{"formula": "scission of surface-bound CCHCHCC into surface-bound CHCC and CHC on the Al/Ni termination of NiAl(110)", "xc": "rev-vdW-DF2", "stretched C–C distance of the dissociating bond in the transition state [Å]": 2.14, "magnitude of the imaginary vibrational wavenumber at the saddle point, slab kept rigid [cm⁻¹]": 310, "net Bader charge of the adsorbate at the transition state [e]": -2.80, "ΔZPE‡ (forward) [eV]": -0.12}
{"formula": "the reaction CCHCHCHCC* → CCHCHCHC* + C* on Rh(211)", "xc": "rev-vdW-DF2", "stretched C–C distance of the dissociating bond in the transition state [Å]": 1.97, "magnitude of the imaginary vibrational wavenumber at the saddle point, slab kept rigid [cm⁻¹]": 524, "net Bader charge of the adsorbate at the transition state [e]": -0.95, "ΔZPE‡ (forward) [eV]": -0.06}
{"formula": "the reaction CH3C(CH)CH* → CH3CCH* + CH* on Al/Ir-terminated IrAl(110)", "xc": "rev-vdW-DF2", "stretched C–C distance of the dissociating bond in the transition state [Å]": 2.10, "magnitude of the imaginary vibrational wavenumber at the saddle point, slab kept rigid [cm⁻¹]": 179, "net Bader charge of the adsorbate at the transition state [e]": -1.14, "ΔZPE‡ (forward) [eV]": -0.08}
{"formula": "reaction iPr-dad* → 2 CH3CH(CH3)NCH* on Al/Co-terminated CoAl(110)", "case": "iPr-dad: 1,4-diisopropyl-1,4-diazabutadiene", "xc": "rev-vdW-DF2", "stretched C–C distance of the dissociating bond in the transition state [Å]": 1.79, "magnitude of the imaginary vibrational wavenumber at the saddle point, slab kept rigid [cm⁻¹]": 512, "net Bader charge of the adsorbate at the transition state [e]": -1.76, "ΔZPE‡ (forward) [eV]": -0.05}